Crystal  Symmetry  Case  Theory  Remark  Result  experiment
hexagonal Ni6PSn2  P-62m  -  MACE-MPA-0 (machine-learned potential)  -  second-order elastic constant C44 34.35 GPa  -
tetragonal SnS2 (stannic sulfide)  P4_2/mnm  -  r2SCAN+D3(BJ)  -  theoretical VBM–CBM gap 0.0 eV  SnS2 (P-3m1): band gap = 2.31 eV
SnSi3  P-4m2  -  PET-OMAD-S (machine-learned potential)  without LO-TO splitting  highest-frequency Γ mode without LO–TO splitting 453 1/cm  -
orthorhombic Al2TeS  Fmmm  -  r2SCAN+rVV10  -  DOS near EF (about ±0.2 eV) 0.103 states/eV per atom  -
monoclinic Al4PAs2Sb  Cm  -  DFT (PBE)  -  hole effective mass mh* harmonically averaged over directions 0.234 m₀  -
SiGe  Pmma  -2.4% biaxial strain in the (100) plane  MACE-MPA-0 (machine-learned potential)  -  volume 21 Å^3/atom  -
orthorhombic MgGeN2 (magnesium germanium nitride)  Pna2_1  fixed MgSiN2 cell  DFT (PBEsol)  without LO-TO splitting  highest-frequency Γ mode without LO–TO splitting 856 1/cm  -
hexagonal nickel molybdenum phosphide NiMoP2  P6_3/mmc  +2.4% [0001] uniaxial strain  DFT (r2SCAN)  -  lowest zone-center optical phonon frequency (negative if imaginary) 116.5 1/cm  -